Computed values

compound; case; theory; remark; n-type Schottky barrier for P away from the electrode relative to P toward it [eV]
shorted metal-ferroelectric-metal structure of Pca2_1 Hf₀.₅Zr₀.₅O₂(001) with Ti-terminated TiN(111) as top and bottom electrodes; 8 cation planes thick, ordered alloy, rock-salt TiN strained to fit the film, abrupt single-domain model, polarization counted from cubic fluorite, with Hf in place of all the outermost cations at its top interface, at the top electrode; RPBE on r2SCAN+rVV10 geometries; "the same calculation in r2SCAN+rVV10 missed its lab check; includes any change in the interface's bonding"; -0.17
ferroelectric o-phase (Pca21) Hf₀.₅Zr₀.₅O₂ (001) layer between two grounded W (110) contacts; thickness 8 cation planes, chemically ordered alloy, bcc-W strained in plane to the ferroelectric, atomically sharp interfaces, monodomain, polarization with respect to the cubic fluorite phase; LDA on r2SCAN+rVV10 geometries; "the same calculation in r2SCAN+rVV10 missed its lab check; includes any change in the interface's bonding"; -0.43